Calculated properties

formula	case	theory	remark	result
anatase TiO2 with 1 Ti replaced by Ge in a supercell of 8 formula units	P-42m phase, no external stress	r2SCAN+rVV10	not checked against measurements	mean bond length of Ti 1.944 Å; effective coordination number of Ti 6; mean bond length of Ge 1.894 Å; effective coordination number of Ge 6
Lu-doped anatase TiO2 with 2 Lu substituting for Ti and 1 oxygen vacancy per 8 formula units	lowest in energy of the arrangements tried, cell shape and volume relaxed, space group P1	r2SCAN+rVV10	not checked against measurements; the anatase cell is probably only metastable; the anatase cell is partly reconstructed	mean bond length of Ti 1.899 Å; effective coordination number of Ti 4.9; mean bond length of Lu 2.199 Å; effective coordination number of Lu 6.4
brookite TiO2 with 1 Sr for Ti and 1 O vacancy in 8 formula units	lowest arrangement found, stress-free, space group P1	r2SCAN+rVV10	not checked against measurements; the brookite cell is partly reconstructed; the brookite cell's phonons weren't tested	mean bond length of Ti 1.906 Å; effective coordination number of Ti 5; mean bond length of Sr 2.494 Å; effective coordination number of Sr 6.7
anatase TiO2 co-doped with 2 La and 1 Mo on Ti sites per 8 formula units	lowest in energy of the arrangements tried, cell shape and volume relaxed, space group P1	r2SCAN+rVV10	not checked against measurements; the anatase cell is probably only metastable; the anatase cell is partly reconstructed	mean bond length of Ti 1.925 Å; shortest bond of Ti 1.795 Å; effective coordination number of Ti 5.3; largest displacement of Ti from its ideal site 0.85 Å; mean bond length of La 2.426 Å; shortest bond of La 2.282 Å
α-PbO2-type TiO2 with 1 Ba for Ti and 2 Ta for Ti in 8 formula units	lowest arrangement found, stress-free, space group P1	r2SCAN+rVV10	not checked against measurements; the α-PbO2-type cell is partly reconstructed; the α-PbO2-type cell's phonons weren't tested	mean bond length of Ti 1.891 Å; effective coordination number of Ti 4.6; mean bond length of Ta 1.986 Å; effective coordination number of Ta 5.7; mean bond length of Ba 2.650 Å; effective coordination number of Ba 7.8
brookite TiO2 with 4 Al for Ti and 2 O vacancies in 16 formula units	lowest arrangement found, stress-free, space group P-1	r2SCAN+rVV10	not checked against measurements; the brookite cell's phonons weren't tested	mean bond length of Ti 1.919 Å; effective coordination number of Ti 5.3; mean bond length of Al 1.822 Å; effective coordination number of Al 4.9
anatase TiO2 co-doped with 1 In and 1 Sb on Ti sites per 8 formula units	lowest in energy of the arrangements tried, cell shape and volume relaxed, space group P1	r2SCAN+rVV10	not checked against measurements	mean bond length of Ti 1.948 Å; shortest bond of Ti 1.868 Å; effective coordination number of Ti 5.8; largest displacement of Ti from its ideal site 0.10 Å; mean bond length of In 2.115 Å; shortest bond of In 2.069 Å
rutile TiO2 with 2 P for Ti and 2 N for O in 8 formula units	lowest arrangement found, stress-free, space group C2	r2SCAN+rVV10	not checked against measurements; the rutile cell is partly reconstructed	mean bond length of Ti 1.952 Å; shortest bond of Ti 1.825 Å; effective coordination number of Ti 5.3; largest displacement of Ti from its ideal site 0.43 Å; mean bond length of P 1.559 Å; shortest bond of P 1.518 Å
anatase polymorph of TiO2	(112)-oriented film under -2% biaxial strain, space group C2/c	r2SCAN+rVV10	not checked against measurements	mean bond length of Ti 1.937 Å; shortest bond of Ti 1.915 Å; effective coordination number of Ti 6; largest displacement of Ti from its ideal site 0.05 Å; largest displacement of O from its ideal site 0.04 Å
oxygen-deficient Nd-doped rutile TiO2 (2 Ti-site Nd and 1 O vacancy in 16 f.u.)	lowest in energy of the arrangements tried, cell shape and volume relaxed, space group P1	r2SCAN+rVV10	not checked against measurements; the rutile cell is partly reconstructed; the rutile cell can't hold a distortion that may lower it	mean bond length of Ti 1.923 Å; shortest bond of Ti 1.775 Å; effective coordination number of Ti 5.2; largest displacement of Ti from its ideal site 0.55 Å; mean bond length of Nd 2.352 Å; shortest bond of Nd 2.236 Å
anatase TiO2 co-doped with 2 Sc and 1 W on Ti sites per 8 formula units	lowest-energy arrangement identified, zero stress, space group Cm (No. 8)	r2SCAN+rVV10	not checked against measurements	mean bond length of Ti 1.948 Å; effective coordination number of Ti 5.8; mean bond length of Sc 2.064 Å; effective coordination number of Sc 5.9; mean bond length of W 1.904 Å; effective coordination number of W 5.8
rutile TiO2 supercell (8 formula units) with 1 Zr substituting for Ti	strained (101) film, lattice-matched in plane to RuO2, P-1 structure	r2SCAN+rVV10	not checked against measurements; for one orientation of the dopants	mean bond length of Ti 1.943 Å; shortest bond of Ti 1.886 Å; effective coordination number of Ti 5.9; largest displacement of Ti from its ideal site 0.11 Å; mean bond length of Zr 2.056 Å; shortest bond of Zr 2.029 Å